DFT results

- germanium tetrahydride (space group Imm2): r²SCAN+D4 average volume per atom 11.5 Å3/atom
- H4P3O3Cl7 (space group P1): r²SCAN+rVV10 calculated direct band gap 2.73 eV